At the r2SCAN ΔSCF on r2SCAN+rVV10 geometries level, an O atom (in a molecule with no bond to the surface; bonded to C; accepting 2 H bonds from O) of intact adsorbed benzaldehyde on (101) surface of α-cristobalite SiO₂ with a single-silanol density of 4.9 nm⁻² (coverage 0.61 per nm²) (remark: not checked against measurements) shows a core-level O 1s binding-energy shift (relative to O bonded to C in gaseous benzaldehyde) of 0.56 eV, an initial-state part of the O 1s shift (relative to O bonded to C in gaseous benzaldehyde) of 1.35 eV and a final-state (screening) part of the O 1s shift (relative to O bonded to C in gaseous benzaldehyde) of -0.79 eV.